Computed values

Task: estimate the DFT-PBEsol result for GaTaHf (space group No. 129).
Answer: volume per atom 18.1 Å3/atom

Task: estimate the BEEF-vdW result for Ti4GaSi (space group I422).
Answer: volume per atom 16.1 Å3/atom

Task: estimate the DFT (r2SCAN) result for Bi₂MgSrK₂ (space group No. 115).
Answer: volume per atom 39.5 Å3/atom

Q: What does SevenNet-l3i5 (machine-learned potential) give for LaPdSn (space group P-62m)?
A: The volume per atom is 24.4 Å3/atom.

Q: What does mBEEF give for Pt3Al (space group Pm-3m)?
A: The volume per atom is 14.1 Å3/atom.

Q: What does DFT (r2SCAN) give for GaBP₂ (space group No. 115) (at 8 GPa)?
A: The volume per atom is 14.7 Å3/atom.

Q: What does PET-OMat-S (machine-learned potential) give for LiMgN (space group F-43m)?
A: The volume per atom is 10.5 Å3/atom.

Q: What does optB88-vdW give for HfTiSe2Te2 (space group P3m1) (+1% biaxial strain in the (0001) plane)?
A: The volume per atom is 27.6 Å3/atom.

Q: What does rVV10 give for TiMoS3Se (space group P3m1) (+0.75% uniaxial strain along [11-20])?
A: The volume per atom is 19.8 Å3/atom.

Q: What does DFT (r2SCAN) give for potassium fluoroselenite (space group No. 11)?
A: The volume per atom is 18.3 Å3/atom.

Q: What does SevenNet-l3i5 (machine-learned potential) give for SnZnCl₆ (space group No. 148)?
A: The volume per atom is 23.9 Å3/atom.

Task: estimate the SCAN+rVV10 result for ordered In₀.₇₅Al₀.₂₅P₀.₇₅As₀.₂₅ (space group No. 38) (-1.2% biaxial strain in the (010) plane).
Answer: volume per atom 24.2 Å3/atom

Task: estimate the PET-MAD-S 1.6 (machine-learned potential) result for BaB₂SiTe₆ (space group No. 1).
Answer: volume per atom 29.2 Å3/atom

Task: estimate the vdW-DF3-opt2 result for In₂Au₂ZrScMg₂ (space group No. 115).
Answer: volume per atom 19.9 Å3/atom

Q: What does DFT-PBEsol give for Co₃Si (space group No. 194) (-2.4% uniaxial strain along [0001])?
A: The volume per atom is 10.0 Å3/atom.

Q: What does DFT (r2SCAN) give for ordered Cd₀.₅Mg₀.₅S₀.₅Se₀.₅ (space group No. 156)?
A: The volume per atom is 25.8 Å3/atom.